Within phonons alone in r2SCAN, at 300 K, Ba<sub>3</sub>Ge<sub>2</sub>N<sub>2</sub> (No. 11) is found to have a r2SCAN electron mean free path at 300 K of 9.1 nm. Zr8O3N2 (R-3m) was studied in phonons alone in r2SCAN, at 300 K, where its r2SCAN electron mean free path at 300 K equals 2.6 nm. Sc<sub>4</sub>TaN<sub>5</sub> (No. 87) was studied in phonons alone in r2SCAN, at 300 K, where its r2SCAN electron mean free path at 300 K equals 7.5 nm. Within phonons alone in r2SCAN, at 300 K, Cu<sub>4</sub>Te<sub>5</sub>Se (No. 59) is found to have a r2SCAN electron mean free path at 300 K of 2.8 nm. Ni3RhAl4 (P4/mmm) was studied in phonons alone in r2SCAN, at 300 K, where its r2SCAN electron mean free path at 300 K equals 19.7 nm. Ag2 Ge2 Sm1 (I4/mmm) was studied in phonons alone in r2SCAN, at 300 K, where its r2SCAN electron mean free path at 300 K equals 14.9 nm. Within phonons alone in r2SCAN, at 300 K, SrCdGa (No. 12) is found to have a r2SCAN electron mean free path at 300 K of 6.6 nm. Within phonons alone in r2SCAN, at 300 K, TaV<sub>5</sub>C<sub>4</sub> (No. 12) is found to have a r2SCAN electron mean free path at 300 K of 4.0 nm. Within phonons alone in r2SCAN, at 300 K, ZrCuSn (No. 62) is found to have a r2SCAN electron mean free path at 300 K of 7.1 nm. Hf<sub>4</sub>ZnN<sub>2</sub> (No. 63) was studied in phonons alone in r2SCAN, at 300 K, where its r2SCAN electron mean free path at 300 K equals 8.1 nm. Within phonons alone in r2SCAN, at 300 K, rock-salt tantalum monocarbide (No. 225) is found to have a r2SCAN electron mean free path at 300 K of 3.7 nm. 211 MAX phase Ti<sub>2</sub>AlC was studied in phonons alone in r2SCAN, at 300 K, where its r2SCAN electron mean free path at 300 K equals 15.7 nm. Sm<sub>2</sub>PdP<sub>2</sub> (No. 194) was studied in phonons alone in r2SCAN, at 300 K, where its r2SCAN electron mean free path at 300 K equals 6.0 nm. Within phonons alone in r2SCAN, at 300 K, HoPt<sub>2</sub>Si (No. 62) is found to have a r2SCAN electron mean free path at 300 K of 4.3 nm. Zr<sub>4</sub>BN (No. 74) was studied in phonons alone in r2SCAN, at 300 K, where its r2SCAN electron mean free path at 300 K equals 9.1 nm. N1 Pb1 Zr2 (P6$_3$/mmc) was studied in phonons alone in r2SCAN, at 300 K, where its r2SCAN electron mean free path at 300 K equals 6.2 nm.